- PbOsO3 in I41/amd, neutral Os vacancy, 40-atom cell, from the pure elements: DFT-r2SCAN (remark: doubtful) defect formation energy 2.64 eV
- Fr2MgH4 in I4/mmm, neutral H_{i} defect, 35-atom cell, from the pure elements: DFT-r2SCAN defect formation energy 2.40 eV
- SrMgPdZn in R3m, neutral Pd-on-Mg antisite, 32-atom cell, from the pure elements: DFT-HSE06 (remark: doubtful: it includes the strain energy of another functional's geometry) defect formation energy -0.71 eV
- Hg2Zn4STe5 in Cm, neutral Zn vacancy (site 4 of 4), 36-atom cell, from the pure elements: PET-MAD-S 1.6 (machine-learned potential) defect formation energy 2.45 eV